DFT results

tetragonal PdCuK₂F₆ (I4/mmm) | r2SCAN+U | average net Bader charge per K atom: 0.91 e | average net Bader charge per Cu atom: 1.41 e | average net Bader charge per Pd atom: 1.30 e | average net Bader charge per F atom: -0.75 e